compound, case, method, remark, Hirshfeld spin on the bound CO, Hirshfeld spin (nα − nβ) on the MeCN ligand
gaseous MnCp(CO)(NCMe), name: (acetonitrile)(carbonyl)(cyclopentadienyl)manganese, ωB97X-D3(BJ), a ground state's spin is unsure, -0.12, 0.05